{"formula": "Ta₂Nb₂CN", "sg": "P3m1, no. 156", "xc": "PET-OMAD-S (machine-learned potential)", "lowest optical phonon at the zone centre (negative if imaginary) [cm⁻¹]": 52.46}
{"formula": "Hg2Mg3S4Se", "sg": "R3m", "xc": "SevenNet-0 (machine-learned potential)", "lowest optical phonon at the zone centre (negative if imaginary) [cm⁻¹]": 19.91}